According to r2SCAN, H at an interstitial site (H_i) in Al2GaN3 in Cc has an interstitial hydrogen binding energy of -2.94 eV, an excess volume of the cell with one added H atom over the pristine cell of 7.9 Å³ and a change in total cell magnetisation on addition of one hydrogen atom of 1 Bohr magnetons.

According to r2SCAN, GaNb3Si5 in P3121 has a volume of 14.9 Å3/atom.